Calculated properties

r2SCAN+rVV10 run on U3ZrSb5 (P6_3/mcm) finished: mean Bader basin volume (U) = 22.8 Å³, mean Bader basin volume (Zr) = 16.0 Å³, mean Bader basin volume (Sb) = 29.9 Å³